First-principles data

We ran HISS on the (100) surface of Y4ScS4 in I4/m (8.4 Å film) and found that its computed E_g is 0.0 eV.
When a (110)-oriented Fe1 Ga5 Ru4 surface in No. 123 (8.4-Å-thick slab) is calculated with HSEsol, the computed E_g is 0.0 eV.